Simulation summary

* Zn4Te2SeS [P-42m]: PBE+D3 average electron effective mass 0.11 mₑ
* In2Ga2Se3S, sheet: PBEsol average electron effective mass 0.19 mₑ
* ordered YInAl0.5Ga1.5O6 [R3]: PBE average electron effective mass 0.30 mₑ
* ordered W0.5Mo0.5S2 [Cm], sheet, 2-layer-thick film: LDA (remark: doubtful) average electron effective mass 0.78 mₑ
* Li2AgSb [Cmcm]: PBE+D3(BJ) (remark: doubtful: the gap is so narrow that the bands may be inverted) average electron effective mass 0.20 mₑ
* ordered AlAs0.25P0.75 [P6_3mc]: PBEsol average electron effective mass 0.31 mₑ
* Sn2TiSiO8 [P3m1]: r2SCAN average electron effective mass 0.77 mₑ
* Ti2N2O [Cmc2_1]: PBE+U average electron effective mass 0.94 mₑ
* GeAs2-type SiP2: r2SCAN+D3(BJ) average electron effective mass 0.32 mₑ
* 2H-MoTe2, sheet, 3-layer-thick film: rev-vdW-DF2 average electron effective mass 0.58 mₑ
* BiAsF10 [P4/m]: r2SCAN average electron effective mass 1.23 mₑ
* WSSe [P-3m1], sheet, 3 layers: r2SCAN+D3(BJ) average electron effective mass 0.57 mₑ
* InBi2SbS6 [Cm]: PBE+D3(BJ) average electron effective mass 0.26 mₑ
* In2TeSe [Cm], sheet, 2 layers: PBE+D3(BJ) average electron effective mass 0.14 mₑ
* LiBiHf2O6 [R3]: PBEsol average electron effective mass 0.62 mₑ
* ordered MgSnSi0.5Ge0.5O5 [Cm]: r2SCAN average electron effective mass 0.34 mₑ